Computed values

Within RPBE, the (121) face of vysotskite (palladium sulfide) is found to have an adsorption energy of whole H2O in RPBE of -0.52 eV.
The (111) face of AuCu3-type lanthanum tristannide was studied in RPBE, where its adsorption energy of whole H2O in RPBE equals -0.42 eV.
Within RPBE, the (001) face of ordered Hf₀.₈Zr₀.₂N in I4/m, tetragonal is found to have an adsorption energy of whole H2O in RPBE of -0.40 eV.
Within RPBE, the (110) surface of Ta2NbOs in Fm-3m is found to have an adsorption energy of whole H2O in RPBE of -0.51 eV.
The (112) face of In₄AsSe₃ in I4/mmm, tetragonal was studied in RPBE, where its adsorption energy of whole H2O in RPBE equals -0.16 eV.
The (110) face of CsCl-type GaRu was studied in RPBE, where its adsorption energy of whole H2O in RPBE equals -0.14 eV.
The (010) face of Ga₂Sc in Cmmm, orthorhombic was studied in RPBE, where its adsorption energy of whole H2O in RPBE equals -0.55 eV.
Within RPBE, the (301) face of Pt₅Co₄ in I4/mmm, tetragonal is found to have an adsorption energy of whole H2O in RPBE of -0.26 eV.